Q: What does rVV10 give for SrPb3O4 in I4mm, tetragonal (remark: doubtful: the cell and its end members may not have kept one structure)?
A: The mixing enthalpy with respect to P4/nmm PbO and P4/nmm SrO is 5.172 meV per atom.